## OH/H-terminated GaAs(110), with one OH per surface Ga and one H per surface As, reaction O-H* + Hf(NMe2)4 → O-Hf(NMe2)3* + HNMe2 (first ligand exchange), 1.35 nm² simulation cell
HSE06-D3(BJ)//r2SCAN+rVV10 results
remark: not checked against measurements; a more strongly bound state lies off this path
adsorption energy before reaction (negative if bound): -1.30 eV

## H-Ge(111) surface with each top Ge atom singly terminated, etch step (*Ge)Ge(OH)3 + H2O(g) → *GeH + Ge(OH)4(g) (H2O breaking the last Ge-Ge back bond; once the site has reacted with 2 H2O), lateral cell size: 1.25 nm²
HSE06-D3(BJ)//r2SCAN+rVV10 results
remark: not checked against measurements
reactant adsorption energy (negative if bound): -0.47 eV